DFT results

Calculations on an In atom (in CH4InO; bonded to O and C, and to 2 O of the surface) of the adsorbed product of the step O-InMe2* + H2O → O-InMe(OH)* + CH4 (earlier: InMe3 binds at O-H and loses Me as CH4) on hydroxylated bixbyite In2O3(111), with 3.4 bridging OH per nm² (coverage 0.56 per nm²) with r2SCAN ΔSCF on r2SCAN+rVV10 geometries (remark: its lab check passed, but had no case like this; the product may have lower forms) yield a core-level In 3d5/2 binding-energy shift (relative to the substrate's own line) of 1.00 eV, an initial-state part of the In 3d5/2 shift (relative to the substrate's own line) of 0.56 eV and a final-state (screening) part of the In 3d5/2 shift (relative to the substrate's own line) of 0.44 eV.
With r2SCAN+rVV10 with HSE06 band edges, we obtain for Ti_{i} in triclinic ordered GeSe0.75S0.25 (P-1) (an ordered alloy, with the pure elements as reservoirs) (remark: a lower state may be missing; not checked against measurements) a formation energy with Fermi level in mid gap of 0.26 eV and a most stable charge with Fermi level in mid gap of 2 e.
Calculations on the elementary step SiBrN(CH3)2* + * → N(CH3)2* + SiBr* on Si-terminated Mo5Si3(110) with rev-vdW-DF2 (remark: not checked against measurements) yield a reaction energy (each species adsorbed separately) of -0.36 eV.
With HSE06 on r2SCAN geometries, we obtain for an O atom (bonded to 1 Ga and 3 Zn; 3.66 Å from the defect) at interstitial H (charge +1; as a hydroxyl; nearest metals Zn at 2.3 Å, Zn at 2.4 Å, Zn at 2.4 Å, Ga at 2.6 Å and Zn at 3.1 Å) in amorphous Ga-Zn-O with Ga:Zn = 1:5 (remark: such values missed their lab check; a learned potential made the glass; includes a lasting rearrangement of the glass) a quadrupole coupling C_Q of ¹⁷O of 2.25 MHz.
With r2SCAN+rVV10, we obtain for Rh_{Sb} in orthorhombic Sb2Se3 (on the 4c site with 5 Se neighbours at a mean 2.84 Å) (remark: this charge state isn't settled) a distance from the Rh atom to its nearest neighbour, Se (charge +2) of 2.45 Å, a displacement of the Rh atom from the lattice site (charge +2) of 0.39 Å, a distance from the Rh atom to its nearest neighbour, Se (charge 0) of 2.37 Å, a displacement of the Rh atom from the lattice site (charge 0) of 0.30 Å, a distance from the Rh atom to its nearest neighbour, Se (charge -4) of 2.44 Å and a displacement of the Rh atom from the lattice site (charge -4) of 1.90 Å.
Calculations on the O atom (of those within 4 Å) whose 1s level changes most at an O vacancy (charge 0) in amorphous indium gallium zinc oxide with an atomic ratio of In:Ga:Zn = 4:1:1 with r2SCAN ΔSCF (remark: not checked against measurements; a learned potential made the glass; some sites may ionize in a larger cell; some sites aren't minima in HSE06; some sites include a lasting rearrangement of the glass) yield a core-level O 1s binding-energy shift (relative to its element's mean in the defect-free film, mean over 25 sites) of 0.09 eV, a core-level O 1s binding-energy shift (relative to its element's mean in the defect-free film, lowest of 25 sites) of -0.77 eV, a core-level O 1s binding-energy shift (relative to its element's mean in the defect-free film, highest of 25 sites) of 1.24 eV, a scatter (1σ) of the core-level O 1s binding-energy shift (over 25 sites) of 0.49 eV, a core-level O 1s binding-energy shift (relative to its element's mean in the defect-free film, mean over the 4 sites where it's bonded to 2 In and 1 Ga) of 0.25 eV and a core-level O 1s binding-energy shift (relative to its element's mean in the defect-free film, mean over the 3 sites where it's bonded to 2 In and 1 Zn) of -0.45 eV.
With r2SCAN on HSE06 geometries, we obtain for Tc on Zr's site in monoclinic ZrO2 (P21/c) (charge 0, spin 3/2, about C1 symmetry, nucleus: Zr with 7 O at 2.05 to 2.26 Å, 3.19 Å from the atom with the most spin) a net spin on the atom (in its Voronoi cell) of 0.004 electrons.
With ωB97M-V/SMD//B3LYP-D4, we obtain for the aqueous oxidation of the Ge-Si bond of GeH2(SiH3)-SiH3 (a cluster model of SiGe) by H2O2 with H3O⁺ (3 further explicit waters, etchant at 1 mol/L, its parts already together, one-step oxidation) (remark: this method missed its lab check) an electronic energy of the transition state relative to the separated reactants (Ge-O forms, Si-O forms, Ge-Si breaks, O-O breaks and 2 H transfers) of 77.9 kJ/mol.
With HISS, we obtain for O interstitial in amorphous In-Ga-Zn-O (In:Ga:Zn = 4:2:3) (at a site where it rests at charge 0 as a peroxide ion, with O bonded to In at 2.14 Å, In at 2.25 Å, In at 2.34 Å, and O bonded to In at 2.15 Å, Fermi level at the conduction band minimum, against ½O2) (remark: a learned potential made the glass; not checked against measurements, and a related check on crystals missed; one site in one model; includes a lasting rearrangement of the glass) a formation energy (charge -2) of -1.26 eV.
Calculations on Si_Ga-doped α-Ga2O3 (R-3c) at 3.12% Ga-site occupancy (1.3×10^21 cm^-3) (periodic array of neutral dopants, at the undoped r2SCAN lattice, no spin-orbit coupling) with TASK on r2SCAN geometries (remark: not checked against measurements) yield a shift of the valence band edge on doping (aligned at the host's cores) of -0.015 eV, a spectral weight kept by the valence band edge of 95 %, a share of the valence band edge on Si of 0.0 %, a shift of the conduction band edge on doping (aligned at the host's cores) of -0.093 eV, a spectral weight kept by the conduction band edge of 99 % and a share of the conduction band edge on Si of 1.0 %.
With r2SCAN+rVV10, we obtain for a regular Si-O bond near the interface of the (100) face of orthorhombic Hf0.5Zr0.5O2 on amorphous SiO2 (0.6 Å into the amorphous SiO2 from interface 1, total charge 0, reaction: among the atoms of Si-O + NH3, a step that breaks Hf-O, Hf-O and N-H and forms Hf-O and O-H) (remark: one path at one site in one model; a more direct path may be much lower; not checked against measurements) an energy of the transition state relative to the neutral site alone and NH3 in the gas of 0.91 eV.
Calculations on the Langmuir–Hinshelwood step Al(CH3)3* + CoCl2* → Al(CH3)3Cl* + CoCl* on Co(0001) with harmonic transition-state theory on r2SCAN+rVV10//rev-vdW-DF2 (remark: the same calculation in rev-vdW-DF2 missed its lab check on barriers; a bond is so stretched that an adsorbate may be little more than its pieces; its magnetic state may differ from rev-vdW-DF2's; only an estimate, as no saddle converged; a reactant or product has no intact minimum) yield a log10 of the backward rate constant in s⁻¹ (300 °C, per site at unit coverages) of -3.4.
Calculations on aluminum diffusion along the coincidence-site-lattice interface between iridium (111) and nitrogen-terminated TiN(111) (matched at 16:13 surface cells, rotated by 13.9°, TiN strained by 0.8% and 0.8%) with r2SCAN (remark: this method missed its lab check; an idealized interface) yield a migration barrier of the pair of substitutional Al and a vacancy on Ir sites (along [-101]) of 2.47 eV, a migration barrier of the pair of substitutional Al and a vacancy on Ir sites (along [1-21]) of 2.47 eV, a migration barrier of the Al interstitial or interstitialcy (along [-101]) of 1.51 eV and a migration barrier of the Al interstitial or interstitialcy (along [1-21]) of 1.51 eV.
With r2SCAN on r2SCAN+rVV10 geometries, we obtain for an F atom (in F5W; bonded to W; 2.8 Å above the adsorbate-free surface's top heavy atom) of the adsorbed product of the step WF6 → WF5* + F* on bare (-111) surface of monoclinic HfO2 (coverage 0.76 per nm²) (remark: the product may have lower forms) a Bader charge of F (ground state) of -0.58 e, a Bader charge of F (with the core hole, counting its charge) of 0.06 e and an adsorbate's gain of Bader electrons with the core hole (which overstates the charge transfer) of 0.39.
Calculations on a Ga atom (bonded to 4 O; 3.47 Å from the defect) at interstitial H (charge -1; as a hydroxyl; nearest metals Ga at 2.3 Å, Zn at 2.4 Å, Zn at 2.6 Å, Zn at 2.7 Å and Zn at 3.0 Å) in amorphous Ga-Zn-O with Ga:Zn = 1:2 with r2SCAN (remark: not checked against measurements; a learned potential made the glass; metals trap two of the electrons, and in HSE06 such forms are almost never as stable as charge +1; includes a lasting rearrangement of the glass; without the cell's charged background, about 0.2 eV higher per unit of positive charge; with the core hole its sign may differ) yield an initial-state Ga 1s binding-energy shift (relative to its element's mean in the defect-free film) of 0.23 eV and an initial-state Ga 1s binding-energy shift (relative to the same atom without the defect) of 0.00 eV.
With B3LYP-D4/C-PCM, we obtain for the transition state in the aqueous cleavage of the Ge-H bond of GeH3-H by acid hydrolysis with H3O⁺ (3 further explicit waters, etchant at 1 mol/L, direct path with no adduct; at this point: Ge-O forms, Ge-H breaks and 2 H transfers) a Ge-H distance (bond to the leaving group) of 1.791 Å, a magnitude of the imaginary frequency of 809 cm-1, a Ge-O distance (forming bond) of 2.259 Å and an angle between the forming bond and the bond to the leaving group of 177 degrees.
With r2SCAN, we obtain for Ru diffusion via vacancies in hexagonal Pd2Si (P-62m) (on Pd's site, paired with a vacancy of Pd) (remark: this method missed its lab check) an activation energy of diffusion at a fixed vacancy concentration of 1.31 eV.
Calculations on an added Ga atom in cubic CoSi2 (Fm-3m) (having taken the site of one Co, which it pushed off) with RPBE (remark: not checked against measurements; probably only metastable against splitting into two defects) yield a formation energy relative to that of Ga's most stable site (extreme Co-rich limit, where a native defect costs no energy) of 1.26 eV, a formation energy relative to that of Ga's most stable site (extreme Si-rich limit, where a native defect costs no energy) of 1.01 eV and a formation energy relative to that of Ga's most stable site (chemical potentials midway between their two extremes) of 1.04 eV.
With rev-vdW-DF2, we obtain for an antiparallel bilayer of Sb2Te3 in AbCaB CbAcB stacking (sites lettered from the bottom, anions in capitals) (remark: not checked against measurements) an electrostatic potential step (vacuum above minus below) of 55.9 mV, an interlayer shear mode of rigid layers of 13.4 cm-1, an interlayer breathing mode of rigid layers of 21.6 cm-1 and a mean electrostatic potential at the upper layer's atoms minus the lower's of 53.5 mV.
With r2SCAN with a full core hole, we obtain for an O atom (neighbours Zn at 1.94 Å (which has 4 O), Zn at 1.94 Å (4 O), In at 2.14 Å (6 O); 3.61 Å from the defect) at an O vacancy (charge 0; the missing O was bonded to 1 In and 3 Zn; nearest metals In at 1.8 Å, Zn at 1.9 Å, Zn at 2.1 Å, Zn at 2.7 Å and Zn at 3.7 Å) in amorphous indium gallium zinc oxide with an atomic ratio of In:Ga:Zn = 5:1:6 (remark: such values missed their lab check; a learned potential made the glass) a shift of the onset of the O K-edge absorption (relative to the same atom without the defect) of -0.10 eV and a shift of the centroid of the O K-edge absorption (relative to the same atom without the defect) of 0.32 eV.
Calculations on a single Sn adatom on bare MgO(100) with rev-vdW-DF2 (remark: the same calculation in r2SCAN+rVV10 missed its lab check on metal adatoms) yield an adsorption energy from the free atom (negative if bound) of -1.298 eV.
Calculations on the 11 O atoms (those within 4 Å of the defect) at an O vacancy (charge 0; the missing O was bonded to 2 Ga and 1 Zn; nearest metals Ga at 1.2 Å, Ga at 1.5 Å, Zn at 2.7 Å, Ga at 3.5 Å and Zn at 3.6 Å) in amorphous Ga-Zn oxide (Ga:Zn = 2:1) with r2SCAN (remark: not checked against measurements; a learned potential made the glass; includes a lasting rearrangement of the glass) yield a mean initial-state O 1s binding-energy shift (relative to the same atoms without the defect) of 0.06 eV.
Calculations on the reaction Rh(MeCp)(chd)* + O* → Rh(cyclo[C(CH2)CHCHCHCH])(chd)* + OH* on Rh(111) precovered with 7.6 O per nm² (1.57 nm² cell, chd: 1,3-cyclohexadiene) with rev-vdW-DF2 (remark: the layer has a lower arrangement that the search missed; the layer rearranges into a higher form than its reference, and a lower one may exist; the search may have missed a lower arrangement of the layer) yield a C-H distance in the transition state (breaking bond) of 1.55 Å, a H-O distance in the transition state (forming bond) of 1.11 Å, a magnitude of the transition state's imaginary frequency (rigid slab) of 664 cm-1, a net Bader charge on the adsorbate in the transition state of 0.06 e and a zero-point correction to the forward barrier of -0.14 eV.
With RPBE//r2SCAN+rVV10, we obtain for the etch step (*Si)2(*SiH)SiF + HF(g) + HF(g) → (*Si)(*SiH)SiF2 + *SiH + HF(g) (HF breaking the Si-Si back bond, with a second HF as the proton's relay) on Si(100)-(2×1), with one H on each dimer atom (1.18 nm² cell) (remark: r2SCAN+rVV10 missed its lab check on barriers; the relay never takes the proton) a reverse barrier (from the adsorbed products) of 1.77 eV.